Computed values

BeTe in F-43m, S substituting for Te, 1 in 27
functional: vdW-DF-cx
remark: doubtful: it includes the strain energy of another functional's geometry
substitution energy E_sub: -1.09 eV

Sr₆PtBi₂ intermetallic in P6̄2m, neutral Pt_Bi, 27-atom supercell, referenced to the pure elements
functional: rMS-RPBEl
remark: doubtful: it includes the strain energy of another functional's geometry
formation energy: 0.90 eV

MgAu4Zn2Al in R-3m, (10-10) surface, 6.5 Å film
functional: PBEsol
work function Φ: 4.36 eV

Sc₃Pd₇ intermetallic in C2/m, (100) facet, thickness t = 7.0 Å
functional: r2SCAN+SOC
work function Φ: 3.65 eV

zirconium iridium nitride Zr₃IrN in Cmcm, neutral v_Zr (15-fold site), 30 atoms per supercell
functional: r2SCAN
maximum atomic displacement in the host lattice: 0.187 Å

CaPd4Zn2 in I4/mmm
functional: N12
atomic volume: 16.3 A^3/atom

copper indium antimonide Cu₂In₂Sb in C2/m
functional: PET-MAD-S 1.6 (machine-learned potential)
atomic volume: 20.7 A^3/atom

HfNi3Ge2 in P63/mmc
functional: SevenNet-0 (machine-learned potential)
E_f: -0.55 eV per atom

HgSbP(112̄0) surface in P3m1, thickness t = 3.8 Å
functional: N12-SX
remark: doubtful: this k-mesh is coarse for a metal
ionization potential (IP): 4.79 eV

TiNb₂Ru₆Al₃ intermetallic in I4/mmm, neutral Ru_Nb, 24 atoms per supercell
functional: r2SCAN
average outward movement of the atoms coordinating the defect site: -0.027 Å
maximum atomic displacement in the host lattice: 0.029 Å

L12 Cu₃Pd in Pm3̄m
functional: TASK
DOS within ~0.4 eV of E_F: 0.320 states/eV per atom

Mn₆Ge₂P(101̄0) surface in P6̄2m, thickness t = 21.9 Å
functional: HSE06
work function Φ: 4.24 eV